Simulation summary

rhombohedral Cd4ZnTe5 (R3m) / Boltzmann transport at a constant relaxation time (r2SCAN's bands fitted to HSE06's, with spin-orbit coupling) / ratio of the best axis's peak power factor with electrons at 600 K to the worst axis's at that doping 1.5 / ratio of the best axis's peak power factor with holes at 600 K to the worst axis's at that doping 1.5 / complexity factor with 10²¹ holes per cm³ at 600 K 1.2